DFT-r2SCAN run on Ba₄As₃ (I4̄3d, No. 220) finished: crystallographic density D_x = 5.174 g/cm^3, ⟨d_NN⟩ = 3.316 Å, a-axis length = 9.979 Å, mean distance d_avg of the 8 nearest atoms from the As site = 3.459 Å
DFT-PBEsol run on AlCl₂ (Pnna, No. 52), on the lattice of GaCl2 finished: theoretical E_g = 3.10 eV
r2SCAN+rVV10 run on CoF2 (P42/mnm), -2.4% biaxial strain in the (001) plane finished: net spin moment = 0.00 Bohr magnetons per atom
HSE06@PBE run on BiSbS₃, sheet finished: theoretical E_g = 1.40 eV
B3LYP run on MgCd₃Zn₄O₈ (Pm, No. 6), +2.25% uniaxial strain along [001] finished: theoretical direct gap E_g,dir = 2.154 eV
vdW-DF2 run on Ba₃ZrHf₂O₉ (P4/mmm, No. 123) (remark: doubtful) finished: hole eff. mass (directional harmonic avg.) = 1.248 m_e
rSCAN run on 2H-SiC (P6₃mc, No. 186), -1.5% uniaxial strain along [0001] finished: electron band mass = 0.35 m_e; vs expt.: unstrained SiC (α, P63mc): electron mass = 0.6 m_e (averaged effective mass)
MACE-MPA-0+D3(BJ) (machine-learned potential) run on Pb₂HfZrO₆ (P4/mmm, No. 123), at 6 GPa finished: atomic volume = 13.9 Å³ per atom